Relaxed structures from a DFT study of Mo on Ge's site in GeO2 (P42/mnm)

They can include metastable forms and reference structures, such as a clean host or a free molecule. Learned potentials proposed many of the starting structures, and made any amorphous part.

A periodic cell (Ge47MoO96, charge -1, net moment 3 μB), relaxed in HSE06:
144
Lattice="0 8.8233 8.6103 8.8233 0 -8.6103 0 8.8233 -8.6103" pbc="T T T"
O 7.456 7.456 -14.34
O 7.974 5.271 -12.917
Ge 6.62 6.62 -12.915
O 5.271 7.974 -12.917
O 7.968 9.679 -12.878
Ge 6.614 11.032 -12.907
Ge 8.817 4.413 -11.483
O 7.469 7.469 -11.471
Ge 4.413 8.817 -11.483
O 5.763 10.174 -11.475
O 7.472 11.883 -11.475
O 3.57 9.679 -10.053
O 5.268 12.378 -10.054
O 7.968 14.076 -10.053
O 7.965 5.265 -10.042
Ge 6.616 6.616 -10.044
O 5.265 7.965 -10.042
O 7.968 9.678 -10.036
Ge 6.612 11.034 -10.043
O 7.481 3.043 -8.61
Ge 4.412 4.412 -8.61
Ge 8.82 4.402 -8.61
O 5.762 5.762 -8.61
O 3.043 7.481 -8.61
O 7.47 7.47 -8.61
Ge 4.402 8.82 -8.61
O 5.762 10.175 -8.61
O 7.471 11.884 -8.61
Ge 6.626 2.197 -7.155
O 5.266 3.557 -7.177
O 3.557 5.266 -7.177
O 7.965 5.265 -7.179
Ge 2.197 6.626 -7.155
Ge 6.616 6.616 -7.177
O 5.265 7.965 -7.179
O 3.57 9.679 -7.167
O 7.968 9.678 -7.185
Ge 6.612 11.034 -7.178
Ge 2.229 11.053 -7.172
O 5.268 12.378 -7.167
O 7.968 14.076 -7.167
Ge 6.594 15.417 -7.172
O 7.925 0.898 -7.018
O 0.898 7.926 -7.018
O 5.727 1.377 -5.717
O 3.06 3.06 -5.739
O 7.446 3.096 -5.717
Ge 4.412 4.412 -5.74
Ge 8.817 4.413 -5.738
O 1.377 5.727 -5.717
O 5.763 5.763 -5.739
O 3.096 7.446 -5.717
O 7.469 7.469 -5.75
Ge 0 8.823 -5.698
Ge 4.413 8.817 -5.738
O 1.367 10.19 -5.73
O 5.763 10.174 -5.745
O 3.068 11.891 -5.735
O 7.472 11.883 -5.745
Ge 4.412 13.235 -5.739
O 5.755 14.579 -5.735
O 5.263 3.561 -4.301
O 3.561 5.263 -4.301
O 7.974 5.271 -4.304
Ge 2.209 6.614 -4.296
Ge 6.62 6.62 -4.305
O 0.856 7.968 -4.268
O 5.271 7.974 -4.304
O 3.552 9.673 -4.306
O 7.968 9.679 -4.343
Ge 2.204 11.027 -4.305
Ge 6.614 11.032 -4.314
O 0.849 12.375 -4.306
O 5.263 12.384 -4.31
O 3.561 14.086 -4.31
O 3.068 3.068 -2.875
Ge 4.412 4.412 -2.871
O 1.351 5.763 -2.865
O 5.755 5.755 -2.875
O 3.06 7.472 -2.865
O 7.456 7.456 -2.881
Ge 0 8.823 -2.851
Ge 4.411 8.83 -2.872
O 1.354 10.178 -2.861
O 5.727 10.2 -2.894
O 3.06 11.883 -2.872
O 7.446 11.92 -2.894
Ge 0.006 13.234 -2.872
Ge 4.412 13.235 -2.871
O 1.377 14.55 -2.894
O 5.763 14.587 -2.872
O 3.096 16.27 -2.894
O 7.926 9.721 -1.592
O 0.898 16.749 -1.592
Ge 6.626 11.021 -1.456
Ge 2.197 15.449 -1.456
Ge 2.23 2.23 -1.438
O 0.856 3.57 -1.443
O 3.555 5.268 -1.443
Ge 2.211 6.612 -1.433
Ge 6.594 6.594 -1.438
O 0.855 7.968 -1.426
O 5.253 7.968 -1.443
O 3.558 9.682 -1.431
Ge 2.208 11.031 -1.434
O 0.859 12.381 -1.431
O 5.266 12.381 -1.434
O 3.557 14.089 -1.434
Mo 0 0 0
O 1.44 1.44 0
O 3.1 3.1 0
Ge 4.412 4.412 0
O 5.723 5.723 0
O 1.352 5.762 0
O 7.383 7.383 0
O 3.061 7.471 0
Ge 0 8.823 0
Ge 4.421 8.827 0
O 1.353 10.177 0
O 5.78 10.166 0
O 3.061 11.884 0
Ge 0.003 13.245 0
O 1.342 14.603 0
O 0.856 3.57 1.443
O 3.555 5.268 1.443
Ge 2.211 6.613 1.433
O 0.855 7.968 1.426
O 5.253 7.968 1.443
O 3.558 9.682 1.431
Ge 2.208 11.031 1.434
O 0.859 12.381 1.431
O 1.351 5.763 2.865
O 3.06 7.472 2.865
Ge 0 8.823 2.851
Ge 4.411 8.83 2.872
O 1.354 10.178 2.861
Ge 0.006 13.234 2.872
Ge 2.209 6.614 4.296
O 0.856 7.968 4.267
O 3.552 9.673 4.306
Ge 2.204 11.027 4.305
O 0.849 12.375 4.306
Ge 0 8.823 5.698
O 1.367 10.19 5.73

A periodic cell (Ge47MoO96, charge +1, net moment 1 μB), relaxed in HSE06:
144
Lattice="0 8.8233 8.6103 8.8233 0 -8.6103 0 8.8233 -8.6103" pbc="T T T"
O 7.467 7.467 -14.351
Ge 8.797 8.797 -14.34
Ge 6.618 6.618 -12.908
O 7.965 9.672 -12.909
Ge 6.619 11.029 -12.914
O 7.47 7.47 -11.48
Ge 4.409 8.826 -11.494
Ge 8.818 8.818 -11.472
O 5.76 10.177 -11.482
O 7.475 11.881 -11.479
O 7.964 5.271 -10.061
O 5.271 7.964 -10.061
O 3.559 9.676 -10.051
O 5.27 12.386 -10.052
Ge 6.618 6.618 -10.047
O 7.963 9.674 -10.04
Ge 6.617 11.029 -10.047
O 7.968 14.09 -10.041
O 7.487 3.062 -8.609
Ge 4.415 4.415 -8.608
Ge 8.793 4.442 -8.636
O 5.766 5.766 -8.611
O 3.062 7.487 -8.609
O 7.469 7.469 -8.611
Ge 4.442 8.793 -8.636
Ge 8.82 8.82 -8.608
O 5.749 10.173 -8.609
O 7.462 11.882 -8.608
Ge 8.822 13.237 -8.606
O 7.99 0.864 -7.175
Ge 6.617 2.209 -7.175
O 5.273 3.563 -7.175
O 3.563 5.273 -7.175
O 7.967 5.268 -7.175
Ge 2.209 6.617 -7.175
Ge 6.618 6.618 -7.175
O 0.864 7.99 -7.175
O 5.268 7.967 -7.175
O 3.566 9.67 -7.175
O 7.962 9.672 -7.175
Mo 2.206 11.029 -7.175
Ge 6.618 11.026 -7.175
O 5.246 12.371 -7.175
O 7.966 14.093 -7.175
Ge 6.618 15.441 -7.175
O 3.062 3.062 -5.751
O 5.774 1.353 -5.742
O 7.487 3.062 -5.742
Ge 4.415 4.415 -5.743
Ge 8.793 4.442 -5.715
O 1.353 5.774 -5.742
O 5.766 5.766 -5.739
O 3.062 7.487 -5.742
O 7.469 7.469 -5.739
Ge 4.442 8.793 -5.715
Ge 8.82 8.82 -5.743
O 1.343 10.166 -5.673
O 5.749 10.173 -5.742
O 3.069 11.892 -5.673
O 7.462 11.882 -5.742
Ge 8.822 13.237 -5.744
Ge 4.439 13.262 -5.729
O 5.768 14.591 -5.741
O 5.272 3.561 -4.31
O 3.562 5.272 -4.31
O 7.964 5.271 -4.29
Ge 2.206 6.619 -4.303
Ge 6.618 6.618 -4.303
O 0.849 7.965 -4.299
O 5.271 7.964 -4.29
O 3.559 9.676 -4.3
O 7.963 9.674 -4.31
Ge 6.617 11.029 -4.303
O 0.853 12.383 -4.3
O 5.27 12.386 -4.299
O 3.563 14.094 -4.299
O 7.968 14.09 -4.31
Ge 2.206 15.44 -4.303
O 5.267 16.791 -4.31
Ge 2.206 11.029 -4.232
O 3.063 3.063 -2.903
Ge 0.003 4.409 -2.884
Ge 4.417 4.417 -2.878
O 1.354 5.76 -2.871
O 5.765 5.765 -2.871
O 3.058 7.475 -2.869
O 7.47 7.47 -2.871
Ge 4.409 8.826 -2.857
Ge 8.818 8.818 -2.878
O 5.76 10.177 -2.869
O 7.475 11.881 -2.871
Ge 0.003 13.232 -2.857
Ge 4.417 13.241 -2.862
O 1.354 14.584 -2.869
O 5.765 14.588 -2.869
O 3.058 16.298 -2.871
O 1.349 10.173 -2.837
O 3.063 11.886 -2.837
Ge 2.206 2.206 -1.508
O 0.853 3.559 -1.441
O 3.563 5.27 -1.441
Ge 2.206 6.617 -1.437
Ge 6.618 6.618 -1.443
O 0.85 7.963 -1.43
O 5.267 7.968 -1.43
O 3.559 9.676 -1.423
O 7.965 9.672 -1.441
Ge 2.206 11.029 -1.406
Ge 6.619 11.029 -1.437
O 0.853 12.382 -1.423
O 5.272 12.385 -1.43
O 3.562 14.095 -1.43
Ge 2.206 15.442 -1.437
O 0.849 16.788 -1.441
O 1.343 1.343 -0.067
O 3.069 3.069 -0.067
Ge 4.439 4.439 -0.011
O 1.35 5.749 0.002
O 5.768 5.768 0.001
O 3.059 7.462 0.002
O 7.467 7.467 0.001
Ge 4.414 8.822 0.004
Ge 8.797 8.797 -0.011
O 1.35 10.173 0.01
O 5.774 10.176 0.002
O 3.062 11.885 0.01
O 1.353 14.597 0.002
O 0.846 3.565 1.435
O 3.548 5.246 1.435
Ge 2.203 6.618 1.435
O 0.849 7.962 1.435
O 5.27 7.966 1.435
O 3.562 9.673 1.435
Ge 2.206 11.029 1.435
O 0.85 12.385 1.435
O 1.35 5.749 2.869
O 3.059 7.462 2.868
Ge 4.414 8.822 2.866
O 1.35 10.173 2.86
O 0.85 7.963 4.3
O 3.559 9.676 4.293
Ge 2.206 11.029 4.276
O 0.853 12.382 4.293
O 1.349 10.173 5.707

A periodic cell (Ge47MoO96, charge +2), relaxed in HSE06:
144
Lattice="0 8.8233 8.6103 8.8233 0 -8.6103 0 8.8233 -8.6103" pbc="T T T"
O 7.47 7.494 -14.356
O 7.977 5.276 -12.923
Ge 6.623 6.614 -12.918
O 7.961 9.699 -12.923
Ge 6.66 11.072 -12.825
O 7.464 7.481 -11.486
Ge 4.414 8.826 -11.477
Ge 8.818 8.83 -11.464
O 5.772 10.184 -11.465
O 7.489 11.9 -11.436
O 7.966 5.259 -10.05
Ge 6.616 6.617 -10.049
O 5.264 7.968 -10.047
O 3.556 9.676 -10.047
O 7.97 9.68 -10.035
Ge 6.615 11.027 -10.01
O 5.268 12.382 -10.035
O 7.977 14.1 -10.038
O 7.481 3.069 -8.596
O 5.762 5.745 -8.607
O 3.06 7.471 -8.612
O 7.466 7.463 -8.612
Ge 4.411 8.823 -8.609
Ge 8.821 8.818 -8.606
O 5.762 10.174 -8.599
O 7.475 11.887 -8.6
O 7.955 0.838 -7.175
Mo 6.534 2.123 -7.175
O 5.25 3.543 -7.175
O 3.56 5.266 -7.175
O 7.971 5.264 -7.175
Ge 2.207 6.619 -7.175
Ge 6.615 6.621 -7.175
O 0.855 7.972 -7.175
O 5.26 7.962 -7.175
O 3.551 9.672 -7.175
O 7.975 9.673 -7.175
Ge 2.21 11.026 -7.175
Ge 6.62 11.032 -7.175
O 5.261 12.387 -7.175
O 7.979 14.098 -7.175
Ge 6.629 15.429 -7.175
O 7.481 3.07 -5.755
O 5.762 10.174 -5.751
O 7.475 11.887 -5.75
O 5.776 1.365 -5.71
O 3.082 3.058 -5.745
Ge 4.382 4.449 -5.715
O 5.762 5.745 -5.743
O 1.359 5.771 -5.738
O 3.06 7.471 -5.738
O 7.466 7.463 -5.738
Ge 0.037 8.793 -5.715
Ge 4.411 8.823 -5.742
Ge 8.821 8.818 -5.745
O 1.334 10.174 -5.743
O 3.052 11.878 -5.738
Ge 4.406 13.233 -5.745
O 5.761 14.6 -5.744
Ge 2.203 2.211 -4.308
O 5.288 3.55 -4.313
O 0.865 3.566 -4.313
O 3.561 5.264 -4.287
O 7.966 5.259 -4.3
Ge 2.213 6.624 -4.307
Ge 6.616 6.617 -4.301
O 0.853 7.972 -4.287
O 5.264 7.968 -4.303
O 3.556 9.676 -4.303
O 7.97 9.68 -4.315
Ge 2.206 11.028 -4.302
Ge 6.615 11.027 -4.34
O 0.847 12.377 -4.3
O 5.268 12.382 -4.315
O 3.553 14.087 -4.309
Ge 2.192 15.427 -4.284
O 5.261 16.799 -4.321
O 3.07 3.053 -2.875
Ge 0.014 4.426 -2.88
Ge 4.418 4.406 -2.853
O 1.353 5.765 -2.88
O 5.764 5.762 -2.865
O 3.06 7.472 -2.866
O 7.464 7.481 -2.865
Ge 4.414 8.826 -2.873
Ge 8.818 8.83 -2.887
O 1.35 10.176 -2.865
O 5.772 10.184 -2.885
O 3.07 11.876 -2.865
O 7.489 11.9 -2.914
Ge 0.014 13.249 -2.86
Ge 4.418 13.229 -2.887
O 1.353 14.588 -2.86
O 5.764 14.585 -2.875
O 3.06 16.295 -2.874
Ge 2.192 6.604 -1.456
Ge 6.66 11.072 -1.526
O 3.561 14.087 -1.453
O 0.853 16.795 -1.453
Ge 2.206 2.205 -1.439
O 0.847 3.554 -1.44
O 3.552 5.264 -1.432
Ge 6.623 6.614 -1.432
O 0.852 7.964 -1.432
O 5.261 7.976 -1.42
O 3.564 9.673 -1.42
O 7.961 9.7 -1.427
Ge 2.203 11.034 -1.432
O 0.865 12.389 -1.427
O 5.288 12.373 -1.427
Ge 2.213 15.448 -1.433
O 1.334 1.35 0.003
O 3.052 3.055 -0.002
Ge 0.024 4.436 -0.004
Ge 4.406 4.409 0.004
O 1.344 5.756 -0.012
O 5.761 5.776 0.004
O 3.023 7.435 0.005
O 7.47 7.494 0.005
Ge 4.308 8.72 -0.008
O 1.365 10.173 0.004
O 5.776 10.188 -0.03
O 3.082 11.882 0.005
Ge 0.005 13.24 0.001
Ge 4.382 13.272 -0.025
O 1.359 14.594 -0.002
Ge 0.037 17.617 -0.025
O 0.852 3.559 1.435
O 3.543 5.264 1.435
Ge 2.165 6.576 1.435
O 0.852 7.954 1.435
O 5.261 7.988 1.435
O 3.576 9.672 1.435
Ge 2.194 11.041 1.435
O 0.863 12.391 1.435
Ge 0.024 4.436 2.874
O 1.344 5.756 2.882
O 3.023 7.435 2.865
Ge 4.308 8.72 2.878
O 1.365 10.173 2.866
Ge 0.005 13.24 2.869
O 0.852 7.964 4.302
O 3.564 9.673 4.29
O 1.351 10.176 5.735

A periodic cell (Ge47MoO96, charge +2), relaxed in HSE06:
144
Lattice="0 8.8233 8.6103 8.8233 0 -8.6103 0 8.8233 -8.6103" pbc="T T T"
O 7.436 7.435 -14.357
Ge 8.721 8.72 -14.344
O 7.977 9.673 -12.932
O 7.473 7.472 -11.485
Ge 4.407 8.83 -11.498
O 5.763 10.176 -11.486
O 7.482 11.877 -11.487
O 7.973 5.265 -10.065
O 5.265 7.973 -10.065
Ge 6.618 11.028 -10.05
O 5.26 12.378 -10.051
Ge 6.625 6.625 -10.045
O 3.55 9.7 -10.039
O 7.969 9.677 -10.048
O 7.965 14.087 -10.043
O 7.495 3.059 -8.606
Ge 4.417 4.417 -8.61
Ge 8.794 4.449 -8.637
O 5.771 5.771 -8.613
O 3.059 7.495 -8.606
O 7.472 7.472 -8.613
Ge 4.45 8.794 -8.637
O 5.746 10.174 -8.608
O 3.071 11.893 -8.597
O 7.464 11.878 -8.613
Ge 8.818 13.233 -8.607
O 7.436 16.259 -8.606
O 7.989 0.85 -7.176
Ge 6.607 2.218 -7.176
O 5.276 3.568 -7.176
O 3.568 5.275 -7.176
O 7.973 5.267 -7.176
Ge 2.218 6.607 -7.176
Ge 6.62 6.62 -7.176
O 0.85 7.989 -7.176
O 5.267 7.972 -7.176
O 3.544 9.662 -7.176
O 7.963 9.672 -7.176
Mo 2.124 10.947 -7.176
Ge 6.622 11.027 -7.176
O 5.265 12.383 -7.176
O 7.955 14.088 -7.176
Ge 6.577 15.4 -7.176
O 3.064 3.064 -5.752
O 3.07 11.894 -5.756
O 5.777 1.35 -5.745
O 7.495 3.059 -5.746
Ge 4.417 4.417 -5.743
Ge 8.794 4.449 -5.716
O 1.35 5.777 -5.745
O 5.771 5.771 -5.74
O 3.059 7.495 -5.746
O 7.472 7.472 -5.739
Ge 4.45 8.794 -5.716
O 1.365 10.189 -5.711
O 5.746 10.174 -5.745
O 7.464 11.878 -5.739
Ge 8.818 13.233 -5.746
Ge 4.437 13.26 -5.738
O 5.757 14.58 -5.73
Ge 6.615 2.212 -4.309
O 5.277 3.566 -4.314
O 3.566 5.277 -4.314
O 7.973 5.265 -4.288
Ge 2.212 6.615 -4.309
Ge 6.625 6.625 -4.308
O 0.85 7.977 -4.322
O 5.265 7.973 -4.288
O 3.55 9.7 -4.314
O 7.969 9.677 -4.305
Ge 6.618 11.028 -4.303
O 0.877 12.373 -4.314
O 5.259 12.378 -4.302
O 3.555 14.083 -4.302
O 7.965 14.087 -4.31
Ge 2.205 15.441 -4.303
Ge 6.605 15.428 -4.285
O 5.264 16.788 -4.31
Ge 2.249 11.072 -4.216
O 3.078 3.077 -2.915
Ge 0.007 4.407 -2.888
Ge 4.427 4.427 -2.881
O 1.353 5.763 -2.876
O 5.766 5.765 -2.881
O 3.054 7.482 -2.876
O 7.473 7.472 -2.868
Ge 0.004 8.827 -2.868
Ge 4.407 8.83 -2.854
O 1.361 10.184 -2.856
O 5.763 10.176 -2.866
O 7.482 11.877 -2.866
Ge 0.007 13.23 -2.854
Ge 4.427 13.25 -2.861
O 1.353 14.586 -2.866
O 5.766 14.588 -2.861
O 3.054 16.305 -2.866
O 3.078 11.901 -2.827
Ge 2.249 2.249 -1.527
Ge 6.605 6.605 -1.457
O 0.877 3.55 -1.428
O 3.555 5.259 -1.441
Ge 2.205 6.618 -1.44
O 0.854 7.968 -1.438
O 5.264 7.965 -1.433
O 3.559 9.68 -1.426
O 7.977 9.673 -1.421
Ge 2.205 11.028 -1.401
Ge 6.615 11.035 -1.433
O 0.857 12.382 -1.426
O 5.277 12.389 -1.428
O 3.566 14.1 -1.429
Ge 2.212 15.438 -1.433
O 0.85 16.8 -1.421
O 1.366 1.365 -0.031
Ge 4.437 4.437 -0.005
O 1.351 5.746 0.002
O 5.757 5.757 -0.013
O 3.055 7.464 -0.003
Ge 8.721 8.72 -0.009
Ge 0 8.823 0
Ge 4.41 8.818 0.003
O 1.351 10.174 0.01
O 5.777 10.173 0.003
O 3.064 11.887 0.009
O 1.35 14.6 0.003
O 0.839 3.544 1.434
O 3.56 5.264 1.434
Ge 2.204 6.622 1.434
O 0.849 7.963 1.434
O 5.265 7.955 1.434
O 3.564 9.673 1.434
Ge 2.209 11.032 1.434
O 0.85 12.387 1.434
O 1.351 5.746 2.866
O 3.055 7.464 2.871
Ge 0 8.823 2.868
Ge 4.41 8.818 2.864
O 1.351 10.174 2.858
O 0.854 7.968 4.306
O 3.559 9.68 4.294
Ge 2.205 11.028 4.269
O 0.857 12.382 4.294
Ge 0.004 8.827 5.736
O 1.361 10.184 5.724

A periodic cell (Ge47MoO96, charge +1, net moment 1 μB), relaxed in HSE06:
144
Lattice="0 8.8233 8.6103 8.8233 0 -8.6103 0 8.8233 -8.6103" pbc="T T T"
O 7.47 7.469 -14.346
O 7.971 5.269 -12.915
Ge 6.62 6.62 -12.903
O 5.269 7.971 -12.915
O 7.967 9.68 -12.883
O 7.47 7.47 -11.47
Ge 4.411 8.823 -11.483
O 5.758 10.179 -11.476
O 7.467 11.889 -11.476
O 7.97 5.256 -10.044
Ge 6.616 6.616 -10.043
O 5.256 7.97 -10.044
O 3.543 9.679 -10.045
O 7.967 9.679 -10.036
Ge 6.615 11.032 -10.044
O 5.263 12.384 -10.046
O 7.968 14.104 -10.045
O 7.481 3.039 -8.612
Ge 4.412 4.411 -8.612
O 5.76 5.76 -8.612
O 3.04 7.481 -8.612
O 7.468 7.467 -8.612
Ge 4.412 8.826 -8.612
O 5.757 10.18 -8.612
O 7.466 11.89 -8.612
Ge 8.82 13.234 -8.612
Ge 6.591 2.232 -7.165
O 5.262 3.562 -7.177
O 3.562 5.261 -7.177
O 7.97 5.256 -7.179
Ge 2.233 6.591 -7.165
Ge 6.616 6.616 -7.18
O 5.256 7.97 -7.179
O 3.543 9.679 -7.178
O 7.967 9.679 -7.187
Ge 6.615 11.032 -7.179
Ge 2.236 11.059 -7.151
O 5.263 12.384 -7.177
O 7.968 14.104 -7.178
Ge 6.588 15.411 -7.151
O 7.96 0.863 -7.109
O 0.863 7.96 -7.109
O 7.47 7.47 -5.753
O 5.759 1.357 -5.735
O 3.061 3.061 -5.746
O 7.466 3.064 -5.735
Ge 4.412 4.411 -5.734
O 1.357 5.759 -5.735
O 5.762 5.762 -5.746
O 3.065 7.466 -5.735
Ge 0 8.823 -5.668
Ge 4.411 8.823 -5.74
O 1.354 10.177 -5.736
O 5.758 10.179 -5.747
O 3.065 11.888 -5.726
O 7.467 11.889 -5.747
Ge 4.412 13.235 -5.74
O 5.759 14.582 -5.726
Ge 6.612 2.211 -4.298
O 5.265 3.559 -4.305
O 3.559 5.264 -4.305
O 7.971 5.269 -4.308
Ge 2.212 6.612 -4.298
Ge 6.62 6.62 -4.32
O 0.857 7.966 -4.273
O 5.269 7.971 -4.308
O 3.554 9.675 -4.305
O 7.967 9.68 -4.34
Ge 2.203 11.026 -4.293
Ge 6.612 11.035 -4.315
O 0.852 12.377 -4.305
O 5.265 12.382 -4.307
O 3.559 14.088 -4.307
Ge 2.212 15.435 -4.315
O 3.065 3.065 -2.886
Ge 0 4.41 -2.873
Ge 4.412 4.412 -2.873
O 1.356 5.757 -2.866
O 5.758 5.758 -2.886
O 3.066 7.467 -2.866
O 7.47 7.47 -2.877
Ge 4.413 8.823 -2.873
O 1.353 10.176 -2.86
O 5.759 10.18 -2.878
O 3.061 11.884 -2.867
O 7.466 11.887 -2.878
Ge 0 13.236 -2.873
Ge 4.412 13.235 -2.879
O 1.357 14.582 -2.878
O 5.762 14.585 -2.867
O 3.065 16.289 -2.878
Ge 0 8.823 -2.842
Ge 2.236 2.235 -1.461
Ge 6.588 6.588 -1.461
O 7.96 9.686 -1.504
O 0.863 16.783 -1.504
O 0.856 3.542 -1.435
O 3.561 5.263 -1.436
Ge 2.209 6.614 -1.434
O 0.856 7.967 -1.426
O 5.281 7.967 -1.435
O 3.568 9.676 -1.434
Ge 2.208 11.031 -1.432
Ge 6.591 11.056 -1.447
O 0.853 12.391 -1.434
O 5.262 12.385 -1.436
O 3.562 14.084 -1.436
Ge 2.233 15.414 -1.447
Mo 0 0 -0.001
O 1.36 1.359 -0.001
O 3.062 3.061 -0.001
Ge 0.003 4.412 -0.001
Ge 4.412 4.412 -0.001
O 1.357 5.756 -0.001
O 5.762 5.762 -0.001
O 3.067 7.466 -0.001
O 7.464 7.464 -0.001
Ge 0 8.823 -0.001
Ge 4.411 8.82 -0.001
O 1.356 10.179 -0.001
O 5.784 10.165 -0.001
O 3.064 11.887 -0.001
O 1.342 14.607 -0.001
O 0.856 3.542 1.432
O 3.561 5.263 1.434
Ge 2.209 6.614 1.431
O 0.856 7.967 1.423
O 5.281 7.967 1.432
O 3.568 9.676 1.432
Ge 2.208 11.031 1.43
O 0.853 12.391 1.432
Ge 0 8.823 2.84
Ge 0 4.41 2.871
O 1.356 5.757 2.863
O 3.066 7.467 2.863
Ge 4.413 8.823 2.871
O 1.353 10.176 2.857
Ge 0 13.236 2.871
O 0.857 7.966 4.271
O 3.554 9.675 4.303
Ge 2.203 11.026 4.291
O 0.852 12.377 4.303
Ge 0 8.823 5.666
O 1.354 10.177 5.733

A periodic cell (Ge47MoO96, net moment 2 μB), relaxed in HSE06:
144
Lattice="0 8.8233 8.6103 8.8233 0 -8.6103 0 8.8233 -8.6103" pbc="T T T"
O 7.464 7.464 -14.344
O 7.973 5.27 -12.917
Ge 6.62 6.62 -12.91
O 5.271 7.973 -12.917
O 7.967 9.679 -12.885
Ge 8.82 4.411 -11.483
O 7.47 7.47 -11.472
Ge 4.411 8.82 -11.484
O 5.76 10.177 -11.476
O 7.47 11.887 -11.476
O 7.968 5.261 -10.044
Ge 6.616 6.616 -10.044
O 5.262 7.968 -10.044
O 3.555 9.678 -10.048
O 7.968 9.678 -10.038
Ge 6.614 11.032 -10.044
O 5.265 12.381 -10.049
O 7.969 14.091 -10.048
O 7.479 3.044 -8.611
Ge 4.412 4.412 -8.611
Ge 8.822 4.408 -8.611
O 5.762 5.761 -8.611
O 3.044 7.479 -8.612
O 7.469 7.469 -8.611
Ge 4.409 8.822 -8.611
O 5.76 10.177 -8.611
O 7.469 11.887 -8.611
Ge 6.608 2.215 -7.16
O 5.264 3.56 -7.177
O 3.56 5.264 -7.177
O 7.968 5.261 -7.179
Ge 2.215 6.608 -7.16
Ge 6.616 6.616 -7.179
O 5.262 7.968 -7.179
O 3.555 9.678 -7.175
O 7.968 9.679 -7.185
Ge 6.614 11.032 -7.179
Ge 2.229 11.052 -7.163
O 5.265 12.381 -7.174
O 7.969 14.091 -7.175
Ge 6.595 15.417 -7.163
O 7.938 0.886 -7.067
O 0.886 7.938 -7.067
O 7.47 7.47 -5.751
O 5.742 1.368 -5.726
O 3.061 3.06 -5.742
O 7.456 3.081 -5.726
Ge 4.412 4.412 -5.737
Ge 8.82 4.411 -5.739
O 1.368 5.742 -5.726
O 5.763 5.763 -5.743
O 3.082 7.455 -5.726
Ge 0 8.823 -5.69
Ge 4.411 8.82 -5.739
O 1.36 10.183 -5.733
O 5.76 10.177 -5.747
O 3.066 11.889 -5.733
O 7.47 11.887 -5.747
Ge 4.412 13.235 -5.741
O 5.758 14.581 -5.733
Ge 6.613 2.21 -4.297
O 5.264 3.56 -4.303
O 3.56 5.263 -4.303
O 7.973 5.27 -4.306
Ge 2.21 6.613 -4.298
Ge 6.62 6.62 -4.313
O 0.856 7.967 -4.274
O 5.271 7.973 -4.306
O 3.553 9.674 -4.307
O 7.967 9.679 -4.338
Ge 2.204 11.026 -4.3
Ge 6.614 11.033 -4.315
O 0.851 12.376 -4.307
O 5.264 12.383 -4.31
O 3.56 14.087 -4.31
O 3.066 3.066 -2.88
Ge 4.412 4.412 -2.872
O 1.354 5.76 -2.865
O 5.758 5.757 -2.88
O 3.064 7.469 -2.865
O 7.464 7.464 -2.879
Ge 0 8.823 -2.85
Ge 4.412 8.826 -2.873
O 1.354 10.177 -2.861
O 5.742 10.191 -2.887
O 3.061 11.884 -2.87
O 7.456 11.905 -2.887
Ge 0.004 13.235 -2.873
Ge 4.412 13.235 -2.876
O 1.368 14.565 -2.887
O 5.763 14.586 -2.87
O 3.082 16.278 -2.887
Ge 2.229 2.229 -1.45
Ge 6.595 6.594 -1.45
O 7.938 9.709 -1.545
Ge 6.608 11.038 -1.453
Ge 2.215 15.431 -1.453
O 0.886 16.761 -1.545
O 0.855 3.555 -1.438
O 3.558 5.265 -1.438
Ge 2.209 6.614 -1.434
O 0.856 7.968 -1.427
O 5.268 7.969 -1.438
O 3.562 9.679 -1.434
Ge 2.208 11.031 -1.434
O 0.856 12.385 -1.434
O 5.264 12.383 -1.436
O 3.56 14.087 -1.436
Mo 0 0 -0.001
O 1.391 1.39 -0.001
O 3.076 3.076 -0.001
Ge 4.412 4.411 -0.001
O 5.748 5.747 -0.001
O 1.354 5.76 -0.001
O 7.433 7.432 -0.001
O 3.064 7.469 -0.001
Ge 0 8.823 -0.001
Ge 4.415 8.825 -0.001
O 1.355 10.178 -0.001
O 5.78 10.167 -0.001
O 3.062 11.885 -0.001
Ge 0.002 13.238 -0.001
O 1.344 14.603 -0.001
O 0.855 3.555 1.436
O 3.558 5.265 1.436
Ge 2.209 6.614 1.431
O 0.856 7.968 1.425
O 5.268 7.969 1.436
O 3.562 9.679 1.432
Ge 2.208 11.031 1.432
O 0.856 12.385 1.431
Ge 0 8.823 2.848
O 1.354 5.76 2.863
O 3.064 7.469 2.863
Ge 4.412 8.826 2.871
O 1.354 10.177 2.859
Ge 0.004 13.235 2.871
Ge 2.21 6.613 4.295
O 0.856 7.967 4.272
O 3.553 9.674 4.304
Ge 2.204 11.026 4.298
O 0.851 12.376 4.304
Ge 0 8.823 5.688
O 1.36 10.183 5.731
